Simulation summary

1. silicon (100)-(2×1) surface, dimer dangling bonds each saturated by one H, reaction Si-H* + VOCl3 → Si-VOCl2* + HCl (ligand exchange on a hydrogen-ended surface), 1.18 nm² cell: HSE06-D3(BJ)//r²SCAN+rVV10 (remark: not checked against measurements; includes a rearrangement after desorption) E$_{des}$ of the gaseous product -0.23 eV
2. AlH(iPr-amd) adsorbed on Al/Cu-terminated η2-CuAl(001) (axes b < c < a), iPr-amd: N,N'-diisopropylacetamidinate: rev-vdW-DF2 Bader net charge Q$_{ads}$ -1.06 e, adsorption-induced work function change at a coverage of one adsorbate per 1.48 nm² -0.52 eV, harmonic ν$_{max}$ of the adsorbate 3029 cm-1
3. 2H-MoSe$_{2}$, Sc atom occupying a Mo lattice site ($\mathrm{Sc_{Mo}}$): HSE (remark: not checked against measurements) max. stable charge state q 0.00 e
4. diamond(100)-(2×1), with one H on each dimer atom, after replacing 1.0 H per nm² by F, reaction H(surface) + HF(g) → F(surface) + H2(g), 1.01 nm² cell: rev-vdW-DF2//r²SCAN+rVV10 (remark: r2SCAN+rVV10 missed its lab check on metals) mean ΔE$_{rxn}$ from zero up to this coverage 0.63 eV
5. peroxyacetic acid/HF oxidation of the Ge-Ge bond in GeH(GeH$_{3}$)$_{2}$-GeH$_{3}$, a cluster model of germanium, in water, 3 further explicit waters, etchant at 1 mol/L, its parts already together, one-step oxidation: B3LYP-D4/C-PCM (remark: this method missed its lab check; B3LYP-D4 and ωB97M-V disagree, so the saddle may be misplaced; ωB97M-V's barriers for Ge and SiGe are far above those from measured etch rates) Gibbs free energy rise ΔG (25 °C, between the two barrier-defining points of ωB97M-V) 116.1 kJ/mol
6. free-standing GaN(110) film, zinc blende (F-43m), 10 cation layers, indexed on a 4.5 × 4.5 × 4.5 Å cell, 2×2 cell, with 6 H2O taken up on each face per 57 Å² cell: one-shot HSE06 on r²SCAN+rVV10 orbitals and geometries (remark: not checked against measurements; some molecules are loosely bound and turn easily; sensitive to the arrangement of H; the k-mesh can miss a band edge) average bulk-based EA of the two surfaces 2.78 eV
7. zinc-blende SiC, Mo atom occupying a Si lattice site ($\mathrm{Mo_{Si}}$), net spin 0 μB at charge +2 and 1 μB at charge +1: HISS (remark: such values missed their lab check) vertical optical emission energy, conduction band to defect, charge +2 before capture 1.70 eV, vertical photoionisation energy for electron release from charge state +1 2.45 eV, vertical photoluminescence energy for hole capture at charge +1 0.30 eV, vertical absorption energy for exciting a valence band electron to the defect at charge +2 1.05 eV
8. one Co atom adsorbed on two Rh monolayers grown pseudomorphically on Cu(111): transition-state theory on PBEsol with r²SCAN+rVV10's prefactor (remark: not checked against measurements; a lower route may have been missed; probably depends on the cell's size; the added element's arrangement is assumed) site-to-site jump frequency per path along the second-easiest direction at 25 °C 3700 s⁻¹, site-to-site jump frequency per path along the second-easiest direction at 100 °C 220000 s⁻¹, site-to-site jump frequency per path along the second-easiest direction at 250 °C 2.4e+07 s⁻¹, site-to-site jump frequency per path along the second-easiest direction at 400 °C 3.2e+08 s⁻¹
9. Si–O bond cleavage in Si(OSiH$_{3}$)(OH)$_{2}$-OSiH$_{3}$ (a cluster model of SiO$_{2}$) by F⁻ in aqueous solution, 6 further explicit waters, etchant at 1 mol/L, associative path: PBE0-D3(BJ)/SMD//B3LYP-D4 (remark: this method missed its lab check; the change with temperature is unreliable) log₁₀(k$_{TST}$/s⁻¹) per bond (80 °C, [etchant] = 1 M) 2.3
10. gaseous CFCl2I, name: dichlorofluoroiodomethane: binary-encounter-Bethe (BEB) theory on G0W0 levels//ωB97X-D3(BJ) (remark: not checked against measurements) total electron-impact ionization cross section Q$_{ion}$(100 eV) 13.7 Å², total electron-impact ionization cross section Q$_{ion}$(200 eV) 10.8 Å², total electron-impact ionization cross section Q$_{ion}$(500 eV) 6.27 Å², total electron-impact ionization cross section Q$_{ion}$(1000 eV) 3.79 Å²
11. anatase TiO$_{2}$ [I4$_{1}$/amd], Gd atom occupying a Ti lattice site ($\mathrm{Gd_{Ti}}$): r²SCAN Bader charge of the Gd atom in charge state +2 2.21 e, Bader charge of the Gd atom in charge state +1 2.22 e
12. pristine (111) facet of Rh, ordered monolayer of the phosphonic acid C2H7O3P (R-PO(OH)2 → RPO3H* + ½ H2, R = ethyl): rev-vdW-DF2 (remark: not checked against measurements; a small difference, which magnifies errors) differential reaction energy per molecule from 3.22 to 4.02 molecules/nm² (negative = favorable) -1.7 eV, differential reaction energy per molecule from 4.02 to 4.60 molecules/nm² (negative = favorable) -1.0 eV
13. RhAl [Pm$\bar{3}$m], Ge diffusing by the vacancy mechanism, on Al's site, paired with a vacancy of Al: RPBE on r²SCAN geometries (remark: not checked against measurements; an upper bound; activation energies built on it missed their lab check) 3D migration barrier 2.04 eV, highest saddle-point energy for solute jumps, relative to the most stable solute–vacancy pair 1.49 eV
14. reaction H2O* + O* → 2 OH* on Si-terminated TaSi2(10-12) precovered with 11.8 O per nm², 1.53 nm² cell: harmonic transition-state theory on rev-vdW-DF2 (remark: this method missed its lab check on clean surfaces' barriers; the surface itself rearranges; the layer rearranges into a lower form than its reference; the layer has a lower arrangement that the search missed; the barrier may be too low, as DFT didn't follow the whole path) log10 of the site-normalized forward rate constant in s⁻¹ at unit coverages, 200 °C 8.3, log10 of the site-normalized forward rate constant in s⁻¹ at unit coverages, 300 °C 9.0, log10 of the site-normalized forward rate constant in s⁻¹ at unit coverages, 400 °C 9.5, log10(k$_{rev}$/s⁻¹) at 300 °C, per site at unit coverages -8.1
15. the aqueous cleavage of the Si-O bond of Si(OH)3-OAl(OH)3⁻ (a cluster model of a silicate of Al) by HF with H3O⁺, 3 further explicit waters, etchant at 1 mol/L, its parts already together, associative path: LC-ωPBE-D3(BJ)/SMD//B3LYP-D4 (remark: this method missed its lab check; the change with temperature is unreliable; the metal has fewer neighbors than in many solids, so may react far more easily than its film; the metal may hold too few waters; forms with a further bridge, which can be much lower, were left out) log₁₀(k$_{TST}$/s⁻¹) per bond (80 °C, [preassociated etchant] = 1 M) 6.0
16. TS1 for W-O cleavage of WO$_{2}$(OH)-OWO$_{2}$OH (WO$_{3}$ cluster model) by aqueous F⁻, 2 further explicit waters, etchant at 1 mol/L, a path on which the metal first binds the new group; at this point: W-F forms: ωB97M-V/SMD//B3LYP-D4 bond order (Wiberg) of the W–O linkage to the departing fragment 0.94, central W atomic charge (IAO) 2.11 e, IAO-derived partial atomic charge on the O being displaced -0.82 e, Wiberg bond order of the W–F bond being formed 0.06